Calculated properties

LAK on r2SCAN geometries predicts that an In atom (bonded to 5 O; 3.24 Å from the defect) at interstitial H (charge -1; as H on metal; nearest metals Zn at 1.8 Å, In at 1.9 Å, Zn at 2.7 Å, Ga at 2.7 Å and In at 2.8 Å) in amorphous InGaZnO4 of low density (5.24 g/cm³) (remark: such values missed their lab check, which had only other elements; a learned potential made the glass; usually not the lowest form at this charge; includes a lasting rearrangement of the glass) has a ¹¹⁵In quadrupole coupling C_Q (eQV_zz/h) of 219 MHz.